Computed values

tetragonal Ti5Mn4Pd intermetallic (#123)
functional: DFT (r2SCAN)
mean atoms-in-molecules (AIM) basin volume for Ti: 10.3 Å^3
mean atoms-in-molecules (AIM) basin volume for Mn: 16.8 Å^3
mean atoms-in-molecules (AIM) basin volume for Pd: 20.1 Å^3

rhombohedral barium iron uranium sulfide Ba3FeUS6 (#167)
functional: r²SCAN+rVV10
mean atoms-in-molecules (AIM) basin volume for Ba: 25.9 Å^3
mean atoms-in-molecules (AIM) basin volume for Fe: 10.9 Å^3
mean atoms-in-molecules (AIM) basin volume for U: 21.0 Å^3
mean atoms-in-molecules (AIM) basin volume for S: 28.5 Å^3

Na6CoCl8 (R-3m)
functional: r²SCAN+U
mean atoms-in-molecules (AIM) basin volume for Na: 9.2 Å^3
mean atoms-in-molecules (AIM) basin volume for Co: 10.9 Å^3
mean atoms-in-molecules (AIM) basin volume for Cl: 33.8 Å^3

tetragonal Sc4PdIn3 intermetallic (#123)
functional: DFT (r2SCAN)
mean atoms-in-molecules (AIM) basin volume for Sc: 12.9 Å^3
mean atoms-in-molecules (AIM) basin volume for Pd: 25.7 Å^3
mean atoms-in-molecules (AIM) basin volume for In: 31.0 Å^3

hexagonal Nd5Bi3 intermetallic (#193)
functional: r²SCAN+rVV10
mean atoms-in-molecules (AIM) basin volume for Nd: 26.4 Å^3
mean atoms-in-molecules (AIM) basin volume for Bi: 40.2 Å^3

orthorhombic Ca28Al11 intermetallic (#44)
functional: DFT (r2SCAN)
mean atoms-in-molecules (AIM) basin volume for Ca: 18.8 Å^3
mean atoms-in-molecules (AIM) basin volume for Al: 67.3 Å^3

tetragonal Pd2ZnAl4 intermetallic (#123)
functional: DFT (r2SCAN)
mean atoms-in-molecules (AIM) basin volume for Pd: 29.7 Å^3
mean atoms-in-molecules (AIM) basin volume for Zn: 14.7 Å^3
mean atoms-in-molecules (AIM) basin volume for Al: 8.6 Å^3

monoclinic La2RhZn2 intermetallic (#12)
functional: DFT (r2SCAN)
mean atoms-in-molecules (AIM) basin volume for La: 25.0 Å^3
mean atoms-in-molecules (AIM) basin volume for Rh: 25.1 Å^3
mean atoms-in-molecules (AIM) basin volume for Zn: 23.4 Å^3